DFT results

Formula & Space group & Case & Theory & Remark & Result \\
\hline
RuSbAs & P21/c, No. 14 & (010) facet, t_film = 12.8 Å & r²SCAN & - & E_vac − E_VBM 5.0 eV \\
CsK2Br3 & P-3m1, No. 164 & neutral vacancy on the cesium sublattice, supercell of 24 atoms & LDA & doubtful: the moment doesn't fit the electron count, so bands are partly filled on this k-mesh & total spin moment per cell 0.827 μB; largest local spin magnetic moment μ_spin 0.066 μB \\